Calculated properties

| formula | symmetry | case | method | remark | result |
|---|---|---|---|---|---|
| sinoite (Si2ON2) | - | Mo substitutional on Si (Mo_Si) | DD-RSH-CAM | less sure for a partly filled d or f shell; the carriers may be the host's own; a charge may not be stable; the host's gap may be too wide | transition level above valence band (-3/-4) 7.62 eV; transition level below conduction band (-3/-4) 0.49 eV |
| sapphire (Al2O3) | - | Ni substitutional on Al (Ni_Al), in its lowest form at each charge | HSE06 hybrid DFT | not checked against measurements | transition level above valence band (+1/0) 1.49 eV; pressure coefficient of the transition level's height above the valence band (+1/0) 10 meV/GPa; pressure coefficient of the transition level's depth below the conduction band (+1/0) 42 meV/GPa |
| β-Ga2O3 | C2/m | Tc on Ga's site, on the Ga site with 6 O neighbours at a mean 2.00 Å, net spin 3 μB at charge +1 and 2 μB at charge 0 | DD-r²SCAN | - | transition level above valence band (+1/0) 4.28 eV; transition level below conduction band (+1/0) 1.26 eV |
| H interstitial inside the layer of free-standing monolayer 2H-WSe2 | - | - | r²SCAN+rVV10 + SOC | such values missed their lab check | transition level above valence band (+1/0) 0.83 eV; transition level below conduction band (+1/0) 0.58 eV; transition level relative to the vacuum level (+1/0) -4.25 eV; transition level above valence band (0/-1) 1.65 eV; transition level below conduction band (0/-1) -0.24 eV; transition level relative to the vacuum level (0/-1) -3.44 eV |
| wurtzite GaN | P63mc | Sb on N's site, net spin 1 μB at charge +3 and 2 μB at charge +2 | HISS | the spin is unsure; this method missed its lab check | transition level above valence band (+3/+2) 0.53 eV; transition level below conduction band (+3/+2) 3.53 eV |
| diamond cubic Si | Fd-3m, cubic | vacancy (V_Si), net spin 1 μB at charge -1 and 0 μB at charge -2 | HSE06 hybrid DFT | the spin is unsure | transition level above valence band (-1/-2) 0.94 eV; transition level below conduction band (-1/-2) 0.20 eV |
| Ni adatom defect on a suspended 1T-SnS2 monolayer | - | - | dielectric-dependent range-separated hybrid r²SCAN | such values missed their lab check | transition level above valence band (+1/0) 2.04 eV; transition level below conduction band (+1/0) 1.55 eV; transition level relative to the vacuum level (+1/0) -5.99 eV; transition level above valence band (0/-1) 3.32 eV; transition level below conduction band (0/-1) 0.27 eV; transition level relative to the vacuum level (0/-1) -4.71 eV |
| HfO2 | Pca2_1, orthorhombic | O vacancy adjacent to the O vacancy (V_O–V_O), in its lowest form at each charge | HSE06 hybrid DFT | the pair may not be bound; its two charges lie on unlike sites or axes; not checked against measurements | transition level above valence band (+4/+2) 3.69 eV |
| Ag_i in a-Si:H ([H] = 10 at.%) | - | mean over cells' lowest sites | PBEsol on r²SCAN geometries | not checked against measurements; a learned potential made the glass | transition level above valence band (+1/-1) 0.45 eV |
| nitrogen substituting for oxygen in amorphous indium gallium oxide with In:Ga = 3:1 | - | at an O site originally bonded to In at 2.06 Å, In at 2.07 Å, In at 2.10 Å | HSE06 hybrid DFT | a learned potential made the glass; not checked against measurements, and a related check on crystals missed; one site in one model | transition level above valence band (+1/-1) 2.20 eV |
| single Au atom adsorbed on the S side of free-standing 2H Janus WSSe monolayer | - | - | dielectric-dependent range-separated hybrid r²SCAN | such values missed their lab check | transition level above valence band (+1/0) 0.83 eV; transition level below conduction band (+1/0) 1.93 eV; transition level relative to the vacuum level (+1/0) -5.28 eV; transition level above valence band (0/-1) 2.48 eV; transition level below conduction band (0/-1) 0.29 eV; transition level relative to the vacuum level (0/-1) -3.64 eV |
| diamond-cubic Ge | Fd-3m | Ca on Ge's site | HSE06 hybrid DFT | an unsure finite-size correction; spin-orbit coupling matters here, and is left out; may be too deep; a charge may not be stable; not converged with the cell's size; a less sure level; this method missed its lab check | transition level above valence band (0/-1) 0.10 eV; transition level below conduction band (0/-1) 0.66 eV |
| monoclinic ZrO2 | P2_1/c, monoclinic | Nb substitutional on Zr (Nb_Zr) | DD-RSH-CAM | less sure for a partly filled d or f shell; this method missed its lab check | transition level above valence band (+1/0) 4.38 eV; transition level below conduction band (+1/0) 1.91 eV; transition level above valence band (0/-1) 5.02 eV; transition level below conduction band (0/-1) 1.27 eV |
| rhombohedral perovskite AlLaO3 | - | N substitutional on O (N_O), in its lowest form at each charge | DD-r²SCAN | not checked against measurements | transition level above valence band (+3/0) 1.59 eV |
| CaF2 | Fm-3m, cubic | Al substitutional on Ca (Al_Ca) | HSE06 hybrid DFT | the host's gap may be too narrow; this method missed its lab check | transition level above valence band (+1/-1) 7.95 eV; transition level below conduction band (+1/-1) 1.49 eV |
| interstitial oxygen in amorphous indium zinc oxide (In:Zn = 5:1) | - | at a site where it rests at charge 0 as a peroxide ion, with O bonded to In at 2.26 Å, In at 2.33 Å, and O bonded to Zn at 2.06 Å, In at 2.29 Å, In at 2.36 Å | r2SCAN meta-GGA | a learned potential made the glass; not checked against measurements, and a related check on crystals missed; one site in one model | transition level above valence band (0/-2) 0.45 eV |
| H adatom defect on a suspended 1T-ZrS2 monolayer | - | - | r²SCAN+rVV10 | depends on the cell's size; the carrier is lower when delocalised; the same atoms are lower as another defect; such values missed their lab check | transition level above valence band (0/-1) 1.95 eV; transition level below conduction band (0/-1) -0.41 eV; transition level relative to the vacuum level (0/-1) -4.85 eV |
| monoclinic As2Se3 | - | Sb substitutional on Se (Sb_Se), on the 4e site with 2 As neighbours at a mean 2.45 Å | G₀W₀@r²SCAN + r²SCAN+rVV10 relaxation energies | a charge may not be stable; not converged with the cell's size; not checked against measurements | transition level above valence band (+3/+1) 0.00 eV |
| 4H-SiC | - | Ag at an interstitial site (Ag_i) | G₀W₀@r²SCAN + r²SCAN relaxation energies | a lower state may be missing; less sure for a partly filled d or f shell; the host's gap may be too narrow; not converged with the cell's size; not checked against measurements | transition level above valence band (+2/+1) 0.32 eV |
| Sn-for-Se substitution in a freestanding monolayer of InSe | - | - | r²SCAN+rVV10 + SOC | such values missed their lab check | transition level above valence band (0/-1) 1.67 eV; transition level below conduction band (0/-1) 0.38 eV; transition level relative to the vacuum level (0/-1) -4.57 eV; transition level above valence band (-1/-2) 2.20 eV; transition level below conduction band (-1/-2) -0.15 eV; transition level relative to the vacuum level (-1/-2) -4.04 eV |
| an adatom of H on free-standing monolayer phosphorene | - | - | HSE06 hybrid DFT | such values missed their lab check | transition level above valence band (+1/0) 0.72 eV; transition level below conduction band (+1/0) 0.88 eV; transition level relative to the vacuum level (+1/0) -4.74 eV; transition level above valence band (0/-1) 1.42 eV; transition level below conduction band (0/-1) 0.17 eV; transition level relative to the vacuum level (0/-1) -4.04 eV |
| substitutional vanadium at the Mo site with an adjacent H adatom in free-standing monolayer 2H-MoTe2 | - | - | r²SCAN+rVV10 | the same atoms are lower as another defect; such values missed their lab check | transition level above valence band (+1/0) -0.18 eV; transition level below conduction band (+1/0) 1.35 eV; transition level relative to the vacuum level (+1/0) -5.25 eV; transition level above valence band (0/-1) 1.28 eV; transition level below conduction band (0/-1) -0.10 eV; transition level relative to the vacuum level (0/-1) -3.80 eV |
| h-BN | P63/mmc | Re on B's site | HSE06 hybrid DFT | spin-orbit coupling matters here, and is left out; less sure for a partly filled d or f shell; a charge may not be stable; the host's gap may be too narrow | transition level above valence band (-1/-2) 5.22 eV; transition level below conduction band (-1/-2) 0.29 eV |
| ZnGaInO4 | P2/m, monoclinic | Sb substitutional on Ga (Sb_Ga), with its cations ordered, net spin 0 μB at charge +2 and 1 μB at charge +1 | HISS | one charge is never the lowest (negative U); this method missed its lab check | transition level above valence band (+2/+1) 3.45 eV; transition level below conduction band (+2/+1) 0.59 eV |